Compound & Symmetry & Method & Result \\
\hline
Y2SSe2 & Immm, no. 71 & r2SCAN meta-GGA & computed minimum direct band gap 1.940 eV \\
CdKCsO2 & C2/m, no. 12 & HSE06 hybrid DFT & computed E_gap 2.55 eV \\